DFT results

Calculations on hexagonal SiC (4H, P6₃mc) with 1.3×10²¹ Tl atoms/cm³ occupying 2.78% of the Si positions (uncharged dopants in a regular array, each on a hexagonal site next to 4 carbon atoms, r2SCAN lattice as before doping, 3m symmetry at the dopant, SOC ignored) with HSE06 on r²SCAN geometries (remark: not checked against measurements; another form is close in energy, and other methods may prefer it; the valence band edge is ill-defined) yield a calculated mean energy of the lowest minority-spin impurity band in the gap (above the valence band edge) of 0.16 eV, a calculated bottom of the lowest minority-spin impurity band in the gap (above the valence band edge) of -0.07 eV, a calculated top of the lowest minority-spin impurity band in the gap (above the valence band edge) of 0.86 eV, a filling of the lowest minority-spin impurity band in the gap of 75 %, a share on Tl of the lowest minority-spin impurity band in the gap of 16 % and a share on Tl's neighbors of the lowest minority-spin impurity band in the gap of 34 %.